Calculated properties

Within HSE06@PBE, Ga3P2As [No. 119] is found to have a theoretical lowest direct bandgap of 2.166 eV.
Within r2SCAN+D4, C replacing N in Li2PNO2 [No. 36] (12.5% C-doped) is found to have a total spin moment ms of the cell of 1 μ_B and a highest spin moment of any atom of 0.370 μ_B.
A neutral native Si interstitial in BaSi2 [No. 191] (supercell of 36 atoms) was studied in PBEsol, where its max. displacement of host atoms equals 0.418 Å.
spinel ZnSc2O4 was studied in MACE-MPA-0 (machine-learned potential), where its B0 equals 158 GPa.
Within LDA, a 2D form of 1T-CrTe2 (3-layer stack) is found to have an average DOS within approximately ±0.2 eV of the Fermi level of 0.590 states/eV per atom, a spin polarization P close to the Fermi level of 51.01 % and a highest spin moment of any atom of 3.252 μ_B.
Within r2SCAN, Si6GeC3Sn2 [No. 8] is found to have an average distance d_avg from Ge to the 4 nearest atoms of 2.135 Å and an average distance d_avg from C to the 4 nearest atoms of 2.021 Å.
Within PBE, a (11-20) slab of GdKOSe [No. 160] (film 3.8 angstroms in thickness) is found to have a surface energy per unit area of 0.3 J/m2.
Within PBE, As replacing Te in a sheet of Sb2Se2Te (14.3% As-doped) is found to have a vacuum work function of 5.5 eV.
Within HSE06@PBE, ZrHfPbSrO6 [No. 160] is found to have a theoretical electronic band gap of 5.1 eV.
A 2D form of W2S3Se [No. 6] (layer count 1) was studied in rev-vdW-DF2 (remark: doubtful), where its electron affinity (EA) equals 4.2 eV.
Within PBEsol, Nb replacing Ti in TiZrHfN3 [No. 156] (on 1 of 4 sublattice sites) is found to have an energy of substitution of 1.3 eV.
Within LDA, hcp Rh [P63/mmc] (remark: doubtful) is found to have an average Fermi velocity of 3.898 10⁵ m/s.
Within PBE+D3(BJ), Ge replacing Ga (site 2 of 2) in Ga2In2SSe3 [No. 156] (on 1 of 8 sublattice sites) is found to have an energy of substitution of 1.4 eV.
Within LDA, Br substituting for Te (next to 3 Ta) in TaMoSe2Te2 [P3m1] (1 in 8) is found to have an average DOS within approximately ±0.4 eV of the Fermi level of 0.276 states/eV per atom.
A (100) slab of Cu2Sb-type AlMnGe [No. 129] (film 5.8 angstroms in thickness) was studied in PBEsol, where its total magnetic moment per atom equals 0.8 μB per atom.
Within PBEsol, Sb replacing Sn in SnFeCu2S4 [No. 42] (on 1 of 4 sublattice sites) is found to have an energy of substitution of 0.9 eV.
Within PBE, RuWO4 [No. 65] is found to have a heat of formation of -1.5 eV per atom.
Within MACE-MPA-0 (machine-learned potential), Si3Ge3N8 [No. 166] is found to have an average volume per atom of 9 Å³ per atom.
Within PBEsol, Pb substituting for Sn (12-fold site) in Ca3Rh4Sn13 [Pm-3n] (1 in 26) (remark: doubtful: it includes the strain energy of another functional's geometry) is found to have an energy of substitution of 0.1 eV.
Within PET-OMAD-S (machine-learned potential), NbTaC2 [No. 187] is found to have an average volume per atom of 11 Å³ per atom.
Within rev-vdW-DF2, CuCo2S4 [I41/amd] is found to have an average DOS within approximately ±0.4 eV of the Fermi level of 0.456 states/eV per atom.
Within PET-MAD-S 1.6 (machine-learned potential), Cl substituting for N (next to 6 Ti) in HfTi2N3 [P-3m1] (1 in 12) is found to have an energy of substitution of 3.6 eV.
Within PW91, a (11-20) slab of IrRu [No. 166] (film 8.1 angstroms in thickness) is found to have a vacuum work function of 4.4 eV.
A neutral Ge-on-Sn antisite in SnSi2Ge3 [No. 156] (24-site supercell, all Δμ = 0 relative to the elemental phases) was studied in r2SCAN, where its E_form equals -0.3 eV.